Computed values

Compound & Space group & Case & Theory & Remark & Result \\
\hline
otherwise adsorbate-free Si(001)-2×1 at +3.0% in-plane strain & - & reaction H* + H* → H2(g) (recombinative desorption) at neighbouring atoms of two dimers in one row (Si-H and Si-H), slab model with a 2.51 nm² lateral cell & r²SCAN+rVV10 & this method missed its lab check on barriers; a bare dimer is flat rather than buckled in some state; on this stretched face a flat dimer may be lower & barrier height 2.27 eV; energy barrier of the reverse surface reaction, from adsorbed products 0.22 eV \\
amorphous In-Ga-Zn-O (In:Ga:Zn = 5:1:3) & - & In atom (bonded to 5 O at 1.99 to 2.46 Å), quenched structure 4, no defects & r²SCAN with semicore states & such values missed their lab check, which had only other elements; a learned potential made the glass & ¹¹⁵In quadrupolar coupling constant C_Q -418 MHz \\
adsorbed layer of CH$_{3}$C on Si-terminated NiSi$_{2}$(111) & - & slab area 1.15 × 10⁻¹⁴ cm² per cell & optB88-vdW//rev-vdW-DF2 & not checked against measurements; lies above a mixture of thinner and denser layers in rev-vdW-DF2 & E$_{f}$ per adsorbate at 1.7 nm⁻² (average, referenced to CH$_{4}$(g) and H$_{2}$(g)) 2.41 eV; E$_{f}$ per adsorbate at 2.6 nm⁻² (average, referenced to CH$_{4}$(g) and H$_{2}$(g)) 2.35 eV \\
LiCu$_{2}$Ge & Fm-3m, #225 & - & DFT-PBEsol & not checked against measurements & (ħω_p)² 58.7 eV² \\